{"compound": "As1 Cl5 Fr2", "space_group": "I4mm, No. 107", "system": "-0.75% biaxial strain in the (001) plane", "method": "r²SCAN+SOC", "volume [Å³ per atom]": 36.6}